DFT results

Na₂Li₂SnO₄ (C2/m), [100] axis strained uniaxially by +1.5%
functional: DFT (r2SCAN)
cell parameter a: 11.10 Å
unit-cell edge length b: 3.181 Å
c: 7.711 Å
crystal density: 3.760 g/cc
average distance from each atom to its closest neighbor: 2.039 Å
shortest Sn–neighbor distance in the first coordination shell: 2.044 Å

SrMgIn₂ (Fm3̄m)
functional: DFT (r2SCAN)
cell parameter a: 7.613 Å
crystal density: 5.141 g/cc
average distance from each atom to its closest neighbor: 3.297 Å

PdNb₂S₄Se₂ (C2/m), [010] axis strained uniaxially by -1%
functional: r²SCAN+D3(BJ)
cell parameter a: 12.17 Å
unit-cell edge length b: 3.268 Å
c: 9.966 Å
crystal density: 5.339 g/cc
average distance from each atom to its closest neighbor: 2.424 Å
shortest Nb–neighbor distance in the first coordination shell: 2.470 Å

LiAgC2 (P-6m2)
functional: hybrid DFT (HSE06)
cell parameter a: 3.831 Å
c: 5.331 Å
crystal density: 3.402 g/cc
average distance from each atom to its closest neighbor: 1.704 Å
mean bond length at the Li site for 6-fold coordination: 2.297 Å

GeO (Imm2), at 2 GPa
functional: r²SCAN+rVV10
cell parameter a: 2.947 Å
unit-cell edge length b: 12.15 Å
c: 3.880 Å
crystal density: 4.236 g/cc
average distance from each atom to its closest neighbor: 1.932 Å
shortest O–neighbor distance in the first coordination shell: 1.932 Å

Pb₆Se₅Te (C2/m)
functional: DFT (r2SCAN)
cell parameter a: 7.639 Å
unit-cell edge length b: 13.25 Å
c: 7.643 Å
crystal density: 8.047 g/cc
average distance from each atom to its closest neighbor: 3.079 Å
angle between the a and c axes of the conventional cell: 109.5 deg

Sr₃CaSe₈ (P2)
functional: hybrid DFT (HSE06)
cell parameter a: 8.768 Å
unit-cell edge length b: 4.705 Å
c: 9.261 Å
crystal density: 4.524 g/cc
average distance from each atom to its closest neighbor: 2.644 Å
angle between the a and c axes of the conventional cell: 116.1 deg

Ba₄SbI₅ (C2/m)
functional: DFT (r2SCAN)
cell parameter a: 21.86 Å
unit-cell edge length b: 5.101 Å
c: 9.796 Å
crystal density: 4.182 g/cc
average distance from each atom to its closest neighbor: 3.486 Å
angle between the a and c axes of the conventional cell: 108.4 deg

Mg₃CdO₄ (Cmmm), at 10 gigapascals
functional: DFT (r2SCAN)
cell parameter a: 6.078 Å
unit-cell edge length b: 8.558 Å
c: 3.011 Å
crystal density: 5.286 g/cc
average distance from each atom to its closest neighbor: 2.090 Å
shortest Cd–neighbor distance in the first coordination shell: 2.233 Å

CuAlS₂ (P6₃/mmc)
functional: DFT (r2SCAN)
cell parameter a: 3.538 Å
c: 13.66 Å
crystal density: 3.470 g/cc
average distance from each atom to its closest neighbor: 2.202 Å
shortest S–neighbor distance in the first coordination shell: 2.132 Å
maximum first-shell bond length around sulfur: 2.132 Å
measured: CuAlS2 (chalcopyrite, I-42d): density = 3.47 g/cm³

TlInZnSiTe₄ (I222), [100] axis strained uniaxially by +0.5%
functional: hybrid DFT (HSE06)
cell parameter a: 6.830 Å
unit-cell edge length b: 8.496 Å
c: 8.548 Å
crystal density: 6.181 g/cc
average distance from each atom to its closest neighbor: 2.773 Å
shortest Zn–neighbor distance in the first coordination shell: 2.696 Å

Eu3Zn2Ga (P4/mmm)
functional: DFT (PBEsol)
cell parameter a: 3.656 Å
c: 10.92 Å
crystal density: 7.467 g/cc
average distance from each atom to its closest neighbor: 3.159 Å
mean bond length at the Eu site for 8-fold coordination: 3.162 Å